According to HSE06 hybrid DFT, a (110)-oriented surface of monoclinic SeTi2 (C2/m, No. 12) (9.8 Å thick film) has a work function φ of 3.4 eV. According to r2SCAN meta-GGA, the (001) surface of Pd6Au5Al (Immm) (18.7 Å film) has a work function φ of 5.1 eV. At the HSE06 hybrid DFT level, a (110)-oriented surface of tetragonal Fe5MnNi4 (P4mm, No. 99) (5.2 Å thick film) shows a work function φ of 4.2 eV. According to HSE06 hybrid DFT, a (110)-cut slab of AuMgPdY (thickness ≈ 12 Å, Zn substituted for the outermost Au) has a work function φ of 3.3 eV. At the r²SCAN+D3(BJ) level, a sheet of TaSSe (R3m) (4 layers) (remark: doubtful) shows a work function φ of 5.9 eV. At the SOGGA level, a (001)-cut slab of Au5Cu4 (thickness ≈ 7 Å, Ag substituted for the outermost Au) shows a work function φ of 4.3 eV. At the BEEF-vdW level, a (10-10)-oriented surface of hexagonal AlAu2Hf (P63/mmc, No. 194) (3.8 Å thick film) shows a work function φ of 4.4 eV. At the r2SCAN meta-GGA level, a (10-10)-oriented surface of hexagonal CuMg3Si2Y3 (P-62m, No. 189) (6.2 Å thick film) shows a work function φ of 3.1 eV. At the HSE12s+SOC level, a (100)-oriented surface of tetragonal LaNiRhSbSn (P4/nmm, No. 129) (6.6 Å thick film) shows a work function φ of 4.0 eV. According to DFT (PBEsol), a (101)-oriented surface of tetragonal Ga5La4Y (P4/mmm, No. 123) (14.4 Å thick film) has a work function φ of 3.3 eV. According to r2SCAN meta-GGA, a (110)-cut slab of Al2AuSc3 (thickness ≈ 10 Å, Ga substituted for the outermost Al) has a work function φ of 4.0 eV. According to DFT (PBEsol), the (100) surface of PdIn (C2/m) (17.7 Å film) has a work function φ of 4.3 eV. At the r²SCAN+rVV10 level, a (010)-oriented surface of monoclinic HfNbNiSi2 (C2/m, No. 12) (3.8 Å thick film) shows a work function φ of 4.4 eV. According to HSE06 hybrid DFT, the (100) surface of LaRh2P2 (P4/nmm) (10.4 Å film) (remark: doubtful) has a work function φ of 3.9 eV. At the DFT (PBEsol) level, the (10-10) surface of InAl2C (P63/mmc) (5.4 Å film) shows a work function φ of 4.1 eV. At the HSE06 hybrid DFT level, a (10-11)-oriented surface of rhombohedral AlCa4Ga2 (R-3m, No. 166) (13.1 Å thick film) shows a work function φ of 3.0 eV. According to DFT (PBEsol), the (110) surface of TaPtCuZn (F-43m) (4.3 Å film) has a work function φ of 4.8 eV. According to TASK, a two-dimensional structure of orthorhombic BrCoSe (Pmmn, No. 59) (1 layer thick) has a work function φ of 6.0 eV. At the WC level, a (10-10)-oriented surface of trigonal C3HfZr2 (P-3m1, No. 164) (11.4 Å thick film) shows a work function φ of 3.4 eV. At the DFT (PBEsol) level, the (001) surface of La4YSe5 (I4/m) (9.0 Å film) shows a work function φ of 2.4 eV. According to r2SCAN meta-GGA, a (010)-oriented surface of orthorhombic RuSiY (Pnma, No. 62) (6.4 Å thick film) has a work function φ of 3.7 eV. At the HSE12 level, the (0001) surface of Mn2Bi3 (R-3c) (8.7 Å film) shows a work function φ of 3.9 eV. At the r2SCAN meta-GGA level, a (100)-oriented surface of orthorhombic Fe3Ir (Pmmn, No. 59) (6.0 Å thick film) (remark: doubtful) shows a work function φ of 4.9 eV. According to optB88-vdW, a (100)-oriented surface of orthorhombic LaMg2Pd (Cmcm, No. 63) (10.7 Å thick film) has a work function φ of 3.3 eV.